Computed values

r2SCAN meta-GGA predicts that YRhPt4 in Cmmm has a Bader partial charge averaged over Y sites of 1.96 e, a Bader partial charge averaged over Rh sites of -0.07 e and a Bader partial charge averaged over Pt sites of -0.47 e. r2SCAN+rVV10 predicts that TaNS in No. 166 has a Bader partial charge averaged over Ta sites of 2.50 e, a Bader partial charge averaged over N sites of -1.58 e and a Bader partial charge averaged over S sites of -0.91 e. r2SCAN meta-GGA gives NiLa2Si3 in No. 69 a Bader partial charge averaged over La sites of 1.48 e, a Bader partial charge averaged over Ni sites of -0.78 e and a Bader partial charge averaged over Si sites of -0.73 e. r2SCAN+rVV10 gives Sn3Te2S in Immm a Bader partial charge averaged over Sn sites of 0.80 e, a Bader partial charge averaged over Te sites of -0.69 e and a Bader partial charge averaged over S sites of -1.02 e. r2SCAN+U predicts that Fe2LaBa2O7 in No. 139 has a Bader partial charge averaged over Ba sites of 1.54 e, a Bader partial charge averaged over La sites of 2.19 e, a Bader partial charge averaged over Fe sites of 1.92 e and a Bader partial charge averaged over O sites of -1.30 e. r2SCAN meta-GGA predicts that IrAg3F8 in No. 5 has a Bader partial charge averaged over Ag sites of 0.94 e, a Bader partial charge averaged over Ir sites of 2.22 e and a Bader partial charge averaged over F sites of -0.63 e. r2SCAN meta-GGA gives MgSc2P2 in No. 127 a Bader partial charge averaged over Sc sites of 1.56 e and a Bader partial charge averaged over P sites of -2.09 e. r2SCAN meta-GGA predicts that In5Te in No. 65 has a Bader partial charge averaged over In sites of 0.15 e and a Bader partial charge averaged over Te sites of -0.75 e. r2SCAN+U+rVV10 gives Pa6MnCl15 in No. 42 a Bader partial charge averaged over Mn sites of -1.59 e, a Bader partial charge averaged over Pa sites of 1.96 e and a Bader partial charge averaged over Cl sites of -0.68 e. r2SCAN meta-GGA predicts that CdRb2P2O7 in No. 14 has a Bader partial charge averaged over Rb sites of 0.90 e, a Bader partial charge averaged over Cd sites of 1.41 e, a Bader partial charge averaged over P sites of 3.85 e and a Bader partial charge averaged over O sites of -1.56 e. r2SCAN meta-GGA gives Ir4CoLa2As3 in No. 115 a Bader partial charge averaged over La sites of 1.61 e, a Bader partial charge averaged over Co sites of 0.35 e, a Bader partial charge averaged over Ir sites of -0.80 e and a Bader partial charge averaged over As sites of -0.12 e. r2SCAN+U gives BaCo2V2O8 in I41/acd a Bader partial charge averaged over Ba sites of 1.64 e, a Bader partial charge averaged over Co sites of 1.47 e, a Bader partial charge averaged over V sites of 2.26 e and a Bader partial charge averaged over O sites of -1.14 e.